Ge₂Sb₂S₂Te₃ (Cm) | DFT (r2SCAN) | lattice parameter a 13.30 Å | unit-cell edge length b 5.926 Å | cell parameter along the c axis 9.510 Å | theoretical density 5.119 g/cc | mean nearest-neighbour distance 2.601 Å | conventional unit cell angle β 133.7 deg
NiFe (C2/m), -0.8% uniaxial strain along [001] | DFT-PBE | lattice parameter a 8.349 Å | unit-cell edge length b 2.527 Å | cell parameter along the c axis 4.357 Å | theoretical density 8.411 g/cc | mean nearest-neighbour distance 2.463 Å | shortest bond length from Ni to its first coordination sphere 2.463 Å; vs experimental value: unstrained NiFe (tetrataenite, P4/mmm): density 8.28 g/cm³